WC predicts that alpha-tin (+4.5% [110]/[001] shear strain) has a D(E) averaged from about 0.2 eV below to about 0.2 eV above E_F of 0.088 states/eV per atom.
WC gives In4SbPBi2 in I-4, tetragonal (+3% biaxial strain parallel to (001)) a calculated bandgap of 0.00 eV.
HSE06 gives Si7C in Amm2, orthorhombic (+1.12% [100]/[001] shear strain) (remark: without LO-TO splitting) a highest Γ-point phonon frequency of 651 1/cm.
PET-MAD-S 1.6 (machine-learned potential) predicts that Cd2Zn4Se4STe in P1, triclinic has a wavenumber of the lowest-lying optical phonon at the Brillouin zone centre (negative if imaginary) of 44.59 1/cm.
PBEsol predicts that Co2Al3 in P-3m1, trigonal has a wavenumber of the lowest-lying optical phonon at the Brillouin zone centre (negative if imaginary) of 203.6 1/cm.
r2SCAN predicts that VTiTaO6 in P42nm, tetragonal has a formation energy from the elements of -3.07 eV per atom.
Measurements on unstrained ZnGeP2 (chalcopyrite, I-42d) find a band gap of 2.2 eV (0 K, direct). HSE06 gives chalcopyrite-type ZGP (-0.5% biaxial strain parallel to (001)) a calculated bandgap of 1.92 eV.
PBEsol gives MgYIr2Ga2 in P-3m1 (-2% biaxial strain in the (0001) plane) an atomic volume of 16.9 Å³/atom.
PBEsol predicts that LaGdCo6B4 in P6/mmm, hexagonal has a net magnetization of 0.58 μB/atom.
r2SCAN predicts that Hf3VC4 in I4/mmm, tetragonal has a D(E) averaged from about 0.2 eV below to about 0.2 eV above E_F of 0.329 states/eV per atom.
PET-OMAD-S (machine-learned potential) gives MgBe3S2Te2 in Amm2, orthorhombic a formation energy from the elements of -0.69 eV per atom.
PBEsol gives KRhSe2 in R-3m, rhombohedral an electron effective mass of 0.28 mₑ.